{"compound": "hexagonal PdCo3", "space_group": "P6_3/mmc", "system": "Sc in dilute solid solution", "method": "r²SCAN", "solution energy of Sc relative to its pure element [eV]": -0.53, "enthalpy of solution of Sc at saturation [eV]": 2.93, "volume change per Sc solute atom [Å³]": 8.6}